* C19H16ClNO (space group P-1): r2SCAN+rVV10 shifted to the HSE06 gap RI at 589 nm (vibration direction 32° from a) 1.68, index of refraction at 46° to the b-axis for a wavelength of 589 nm 2.08, n (λ = 589 nm, E at 24° to c) 2.40
* FeAgAl2 (space group P4/mmm): r2SCAN main component V_zz of the EFG tensor at Fe 3.66 ×10²¹ V/m², η_Q(Fe) 0.00, main component V_zz of the EFG tensor at Ag -1.22 ×10²¹ V/m², η_Q(Ag) 0.00, main component V_zz of the EFG tensor at Al 0.89 ×10²¹ V/m², η_Q(Al) 0.00
* Na4BaBi2 (space group R-3m): r2SCAN shifted to the HSE06 gap + spin-orbit coupling refractive index extrapolated to infinite wavelength 3.64, electronic part of the relative permittivity (ε_el) 13.3, index of refraction n for 589 nm light 3.14, long-wavelength birefringence 0.059, birefringence at 589 nm 0.036, energy at which direct absorption first reaches 1 per micrometre 0.38 eV
* AcF8Rb2Tl (space group P2/m): r2SCAN + spin-orbit coupling VB spin splitting 0.00 meV, coefficient α of the SOC-induced valence-band spin splitting 0.00 eV Å, spin splitting Δ_CB 0.00 meV, conduction-band spin-splitting constant α 0.00 eV Å
* Al12HfMg16 (space group R3m): r2SCAN main component V_zz of the EFG tensor at Hf -1.31 ×10²¹ V/m², η_Q(Hf) 0.00, absolute value of the nuclear quadrupole coupling constant of hafnium 107 MHz, maximum hafnium nuclear quadrupole resonance (NQR) frequency 22.8 MHz
* Mg3Ga3Sn (space group P63/m): r2SCAN abs. cross section per particle volume (small sphere in water, 400–700 nm) 5.1 μm²/μm³, abs. cross section per particle volume (small sphere in water, 700–1350 nm) 1.6 μm²/μm³
* TiTaMn2Ir2Al2 (space group P-4m2): r2SCAN μ_0M_s 0.11 T, DOS spin polarization at E_F -96 %
* IrSnTe (space group P21/c): r2SCAN shifted to the HSE06 gap theoretical optical absorption onset relative to E_g 0.33 eV, energy at which direct absorption first reaches 10 per micrometre 1.52 eV, α_dir(589 nm) 30 per μm, photovoltaic efficiency limit of a 0.5 μm film from direct optical transitions 21.8 %
* Fe2I8KSr (space group P1): r2SCAN+U+rVV10 average net Bader charge per K atom 0.85 e, average net Bader charge per Sr atom 1.56 e, average net Bader charge per Fe atom 1.04 e, average net Bader charge per I atom -0.56 e
* Gd3Pt4 (space group R-3): r2SCAN average net Bader charge per Gd atom 1.65 e, average net Bader charge per Pt atom -1.24 e
* Ag4PtY5 (space group P4/mmm): r2SCAN average QTAIM atomic volume of Y 16.6 Å³, average QTAIM atomic volume of Pt 30.2 Å³, average QTAIM atomic volume of Ag 29.9 Å³
* ordered ScSBr0.5Cl0.5 (space group Pmm2): r2SCAN+rVV10 electron effective mass m_e* along the b direction 1.5 m₀, electron effective mass along a 1.8 m₀, electron effective mass along [001] 2.6 m₀